Computed values

Calculations on orthorhombic NaO3 (#44) with r2SCAN yield a F_vib including zero-point energy at 50 K of 64 meV/atom, a F_vib including zero-point energy at 100 K of 61 meV/atom, a F_vib including zero-point energy at 200 K of 47 meV/atom, a F_vib including zero-point energy at 298 K of 25 meV/atom, a F_vib including zero-point energy at 600 K of -81 meV/atom and a F_vib including zero-point energy at 1000 K of -276 meV/atom. With HSE06 with spin–orbit coupling, we obtain for holes in CuAlSeS (Cc) a Seebeck coefficient S at T = 900 K and doping concentration 1e+18 cm⁻³ of 732 uV/K, a Seebeck coefficient S at T = 900 K and doping concentration 1e+19 cm⁻³ of 535 uV/K, a Seebeck coefficient S at T = 900 K and doping concentration 1e+20 cm⁻³ of 344 uV/K and a Seebeck coefficient S at T = 900 K and doping concentration 1e+21 cm⁻³ of 186 uV/K.